Calculated properties

crystal & symmetry & functional & electron-phonon coupling λ in r2SCAN \\
\hline
Nb$_2$AuC & P6$_3$/mmc & linear response in r2SCAN & 0.50 \\